{"compound": "K3H2GeNO3", "space_group": "P-1", "system": "In substituting for Ge, 1 in 4", "method": "SevenNet-l3i5 (machine-learned potential)", "energy of substitution [eV]": 3.09}
{"compound": "LaY3Zn3Ga", "space_group": "R3m", "method": "PET-OMat-S (machine-learned potential)", "volume per atom [Å³ per atom]": 23.9}
{"compound": "Cs2AlH3F2", "space_group": "Amm2", "method": "PBEsol", "polycrystalline shear wave velocity [km/s]": 2.021, "θ_D from the mean sound velocity [K]": 246.5}
{"compound": "In2GaP3", "space_group": "Pmm2", "system": "neutral In_P (site 1 of 4), 24 atoms/cell", "method": "r2SCAN", "remark": "doubtful: the moment doesn't fit the electron count, so bands are partly filled on this k-mesh", "M_tot per cell [Bohr magnetons]": 0.778, "maximum site-projected spin moment [Bohr magnetons]": 0.136}
{"compound": "Y2Mo2O7", "space_group": "Fd-3m", "system": "Br substituting for O (next to 4 Y), 1 in 28", "method": "r2SCAN", "lattice constant a [Å]": 10.46, "mean dopant-site bond length (CN = 4) [Å]": 2.652, "ΔV_atom/V_atom [%]": 5.691}
{"compound": "NiCu6Al", "space_group": "P4/mmm", "method": "r2SCAN+rVV10+SOC", "near-Fermi-level density of states (DOS, window half-width ≈ 0.4 eV) [states/eV per atom]": 0.366}
{"compound": "Ba2AgSbO6", "space_group": "I4/m", "system": "(100) surface, 8.4 Å film", "method": "HSE06", "calculated energy band gap [eV]": 1.46}
{"compound": "CaNi4O8", "space_group": "R-3m", "system": "Sb_Ni (site 1 of 2), 25% Sb-doped", "method": "PBEsol+DMFT", "largest lasting magnetic moment of any d shell in the paramagnetic regime [Bohr magnetons]": 0.987, "largest instantaneous d-shell moment m_inst [Bohr magnetons]": 1.349}
{"compound": "KNaSn2Cl6", "space_group": "R3", "system": "neutral K_Sn (6-fold site), 30 atoms/cell", "method": "LDA", "remark": "doubtful: the moment doesn't fit the electron count, so bands are partly filled on this k-mesh", "M_tot per cell [Bohr magnetons]": 0.556, "maximum site-projected spin moment [Bohr magnetons]": 0.174}
{"compound": "CsAgCdTe2", "space_group": "I-4m2", "system": "Bi_Te, 10% Bi-doped", "method": "PBEsol", "M_tot per cell [Bohr magnetons]": 0.904, "maximum site-projected spin moment [Bohr magnetons]": 0.183}
{"compound": "CoPtSe4", "space_group": "P2/m", "system": "two-dimensional (2D) nanosheet, number of layers: 2", "method": "LDA", "energy of cleavage [J/m^2]": 0.76}
{"compound": "TaRu3", "space_group": "P6_3/mmc", "system": "neutral V_Ta, 24 atoms/cell", "method": "r2SCAN", "near-Fermi-level density of states (DOS, window half-width ≈ 0.4 eV) [states/eV per atom]": 1.088}
{"compound": "La2CoAg", "space_group": "P21/m", "system": "(010) surface, 11.1 Å film", "method": "mBEEF", "work function Φ [eV]": 2.67}
{"compound": "Zr5Ru(100) slab", "space_group": "C2/m", "system": "10.2 Å thin film", "method": "optB88-vdW", "calculated energy band gap [eV]": 0.00}
{"compound": "Sb2SeTe2", "system": "neutral Te_Se in a sheet, 20 atoms/cell", "method": "HISS", "remark": "doubtful", "EA [eV]": 4.48}
{"compound": "Cd6S5Se", "space_group": "Cm", "method": "LDA", "effective mass of electrons [m_0]": 0.10}